First-principles data

Within r2SCAN, CsMgSb (space group P4/nmm, No. 129) is found to have a G-modulus of 12 GPa and a modulus of elasticity of 31 GPa.
F7In2Tl (space group Imm2, No. 44) was studied in r²SCAN+rVV10, where its G-modulus equals 31 GPa and its modulus of elasticity equals 76 GPa.